Computed values

(101)-oriented alpha-cristobalite SiO2 with 4.9 Q3 Si-OH surface sites per nm², band of the O-H stretch of OH bonded to Y (one mode per cell) at the reacting site before the step Y-O-H* + HfCl4 → Y-O-HfCl3* + HCl (earlier: YCp3 binds at O-H and loses Cp as CpH, then H2O replaces the grafted group's Cp with OH, releasing CpH (twice)), cell area 1.6 nm²; PBEsol (remark: such values missed their lab check in r2SCAN+rVV10; one OH had gained or lost an atom beforehand, which the equation doesn't show); ν̃_harm: 3822 cm^-1